First-principles data

* PH3 adsorbed on fluorinated bixbyite Y2O3(111), with 3.1 bridging F per nm², coverage 0.52 per nm², intact: r²SCAN+rVV10 (remark: not checked against measurements) adsorption energy (negative if bound) -0.58 eV
* adsorbed HfF4 on a bare α-MoO3 (010) surface, not dissociated, surface concentration 0.77E14 cm-2: r²SCAN+rVV10 (remark: not checked against measurements) adsorption energy (negative if bound) -0.92 eV
* C2H6 adsorbed on bare Ge(100), with buckled dimers (p(2×2)), coverage 0.78 per nm², intact: ωB97M-V//r²SCAN+rVV10 (remark: the same calculation in r2SCAN+rVV10 missed its lab check) adsorption energy (negative if bound) -0.35 eV
* CO molecule adsorbed on an amorphous Si2N2O surface bearing 1.7 NH2, 3.4 OH and 3.4 NH per square nanometer, not dissociated, surface concentration 0.85E14 cm-2: HSE06-D3//r²SCAN+rVV10 (remark: not checked against measurements; one small patch, and a learned potential made the glass; the surface is metastable, as it has a lower form; at best metastable, as a reacted form is lower in r2SCAN+rVV10) adsorption energy (negative if bound) -0.24 eV
* H2S/MgO(100) adsorption system with a bare substrate, not dissociated, surface concentration 0.71E14 cm-2: r²SCAN+rVV10 (remark: not checked against measurements; at best metastable, as a reacted form is lower in r2SCAN+rVV10) adsorption energy (negative if bound) -0.39 eV
* otherwise bare NiAl(110) slab with adsorbed methanol, not dissociated, surface concentration 1.08E14 cm-2: r²SCAN+rVV10 (remark: this method missed its lab check) adsorption energy (negative if bound) -0.81 eV
* GaMe3 adsorbed on aminated monoclinic HfO2(001), with 3.8 bridging NH2 and 3.8 bridging OH per nm², not dissociated, surface concentration 0.95E14 cm-2: ωB97M-V//r²SCAN+rVV10 (remark: not checked against measurements; the surface is metastable, as it has a lower form) adsorption energy (negative if bound) -1.12 eV
* Ga(NMe2)3 adsorbed on bare β-Ga2O3(010), not dissociated, surface concentration 0.73E14 cm-2: RPBE-D3//r²SCAN+rVV10 (remark: not checked against measurements; counts from the monomer, though the vapour can be largely dimers; the surface is metastable, as it has a lower form; at best metastable, as a reacted form is lower in r2SCAN+rVV10) adsorption energy (negative if bound) -4.07 eV
* C2H4 adsorbed on bare TiN(100), coverage 0.86 per nm², intact: r²SCAN+rVV10 (remark: this method missed its lab check) adsorption energy (negative if bound) -0.54 eV
* cod adsorbed on Cu(111), cod: 1,5-cyclooctadiene: r²SCAN+rVV10//rev-vdW-DF2 (remark: the same calculation in rev-vdW-DF2 missed its lab check) adsorption energy E_ads (negative = bound) -0.95 eV, formation energy (reference species: CH4(g), H2(g)) 8.26 eV
* GaCl3 adsorption on clean P6_3mc ZnO(10-10), not dissociated, surface concentration 0.75E14 cm-2: ωB97M-V//r²SCAN+rVV10 (remark: not checked against measurements; counts from the monomer, though the vapour can be largely dimers) adsorption energy (negative if bound) -3.14 eV
* CH3CH2NHCH3 adsorbed on Ru(0001): optB88-vdW//rev-vdW-DF2 (remark: the same calculation in rev-vdW-DF2 missed its lab check) adsorption energy E_ads (negative = bound) -1.46 eV, formation energy relative to CH4(g), NH3(g) and H2(g) 0.97 eV
* N adatom on OH/H-terminated Si(100)-(2×1) (one of each per dimer, all OH on the same side of the row), coverage of 0.85 nm⁻²: r²SCAN+rVV10 (remark: not checked against measurements; the gap nearly closes, so it's sensitive to the cell and method; a bond of the surface opens) adsorption energy (negative if bound) -4.95 eV, binding energy relative to ½ N2 (negative = more stable than ½ N2) -0.15 eV
* NH2 adsorbed on bare θ-TaN(0001), ending in Ta, not dissociated, surface concentration 1.12E14 cm-2: RPA@PBEsol//r²SCAN+rVV10 (remark: not checked against measurements; the surface is metastable, as it has a lower form; at best metastable, as a reacted form is lower in r2SCAN+rVV10) adsorption energy (negative if bound) -4.26 eV
* RhI3 adsorbed on Al/Rh-terminated RhAl(110): RPBE//rev-vdW-DF2 (remark: the same calculation in rev-vdW-DF2 missed its lab check; some starts fell apart, so it may be short-lived) adsorption energy E_ads (negative = bound) -4.37 eV, formation energy relative to Rh(s), HI(g) and H2(g) -3.64 eV
* dicobalt hexacarbonyl tert-butylacetylene adsorbed on a free monolayer of MoS2, not dissociated, surface concentration 0.72E14 cm-2: rev-vdW-DF2//r²SCAN+rVV10 (remark: not checked against measurements) adsorption energy (negative if bound) -0.72 eV